{"compound": "Si dangling-bond site (neighbours: two C, one O) near the SiO2-on-3C-SiC(001) interface", "system": "0.8 Å into the 3C-SiC from interface 2", "method": "HISS", "remark": "one site in one model; one charge is only metastable; the same calculation in HSE06 failed its lab check", "transition level above valence band of 3C-SiC (0/-1) [eV]": 3.44}